Cs2PbO2 (P-1); optB88-vdW (remark: doubtful: it includes the strain energy of another functional's geometry); enthalpy of formation: -1.5 eV atom⁻¹
V6IrGe (Pm-3), zinc substituting for germanium (Zn_Ge), sublattice concentration 1/4; PBEsol; ΔE_sub: 1.3 eV